Ag2Ca (Imma), orientation-averaged, single crystal, diffuse surface scattering (p = 0) | r2SCAN + a Boltzmann size-effect model (remark: not checked against measurements; its bulk resistivity comes from a calculation that missed its lab check) | square-wire resistivity at 295 K and 5 nm linewidth: 39.7 μΩ-cm | square-wire resistivity at 295 K and 10 nm linewidth: 23.8 μΩ-cm | square-wire resistivity at 295 K and 20 nm linewidth: 15.7 μΩ-cm | square-wire resistivity at 295 K and 50 nm linewidth: 10.8 μΩ-cm